Calculated properties

At the r²SCAN level, NbZn3 on SiGe(110) shows a specific interfacial energy of 0.79 J/m2.

According to r²SCAN, Hf3Si2 on Si(111), with segregated Er has a specific interfacial energy of 0.50 J/m2.